Computed values

According to r2SCAN, a CeRh$_{2}$Au(211) slab (space group No. 123) has a γ$_{surf}$ of 1.49 J m-2.

According to HSEsol, In$_{32}$PoSe$_{32}$S$_{15}$ (space group No. 44) has a calculated energy band gap of 2.09 eV.

According to an optimally tuned hybrid (PBE-based, with a spin-orbit correction), Cs3VSe4 (space group I-43m) has a calculated optimally tuned hybrid-functional separation between the lowest direct gap and the fundamental gap of 0.00 eV.

According to r²SCAN+rVV10, ScNbSb (space group I4/mmm) has an elongation of the equilibrium morphology of 1, a particle flatness (Wulff model) of 1.45, a fraction of the Wulff shape covered by the predominant {hkl} family of 33 %, a weighted surface energy γ̄ (Wulff shape) of 1.41 J m-2, an energy of formation of a 5 nm nanocrystal of -0.482 eV per atom and an equilibrium morphology sphericity of 0.90.